Calculated properties

formula, symmetry, theory, remark, formation energy [eV/atom]
TaTiW8, P-1, HSE06, -, -0.05
GaAl4As4Bi, I-4m2, PBEsol, -, -0.27
Sn2HfGeAs4, Cm, WC, doubtful: it includes the strain energy of another functional's geometry, 0.04
HfTe, I41md, r²SCAN, -, -0.74
ZrCu2Ga, P4/mmm, PET-OMAD-S (machine-learned potential), -, -0.19
NbSb2, Immm, PBEsol, -, 0.34
ZrAuCuIn, F-43m, rSCAN, -, -0.38
TaGa2Al, I4/mmm, r²SCAN+SOC, -, -0.22